Task: estimate the r2SCAN with HSE06 band edges result for TaN in contact with BAs (001) (remark: this method failed a lab check: a barrier's change between two contacts on one III–V crystal; this method failed a lab check: a barrier's change between two nitrides or other such compounds on Si or Ge).
Answer: Schottky barrier height for electrons 1.24 eV and Schottky barrier height for holes 0.525 eV

Q: What does r2SCAN+rVV10 with HSE06 band edges give for cubic GdSb (100)/trigonal SrMg2N2 (0001) (remark: this method failed a lab check: a barrier's change between two metals on one substrate; 4f levels left out)?
A: The Schottky barrier height for electrons is 1.20 eV and the Schottky barrier height for holes is 1.75 eV.